thallium-doped SnS with a dopant concentration of 10^19.2 cm⁻³, grown at 450 °C and anion share 1 was studied in r2SCAN, where its log10 of the hole concentration in cm⁻³ equals 19.94 and its log₁₀ of the concentration of compensating charges in cm⁻³ equals 13.82. Within r²SCAN, Nb2O4BrCl (Pmn2_1, No. 31) is found to have a magnetization M of 0.00 Bohr magnetons per atom. Within HSE, germanium(II) oxide (P2_1/c, No. 14) is found to have a calculated lowest direct bandgap of 2.53 eV. Cs2Cu9Te2Se5 (I4mm) was studied in r²SCAN, where its mean atomic volume equals 21.4 Å³ per atom.